Within MACE-MPA-0 (machine-learned potential), selenium substituting for sulfur (4-fold site) in ZnCe2BaS5 [No. 140] (1 in 20) is found to have a substitutional energy of 0.3 eV.
Chlorine substituting for tellurium in CdCu2SiS2Te2 [No. 5] (1 in 8) was studied in r2SCAN+SOC (remark: doubtful: it includes the strain energy of another functional's geometry), where its substitutional energy equals 0.4 eV.
Sc substituting for Ti in ZrTiTe4 [P2/m] (1 in 4) was studied in HSE06+D3(BJ) (remark: doubtful: it includes the strain energy of another functional's geometry), where its substitutional energy equals -1.2 eV.
Within r2SCAN+SOC, lead substituting for aluminum in cubic Laves phase Al2La (1 in 32) is found to have a substitutional energy of 0.3 eV.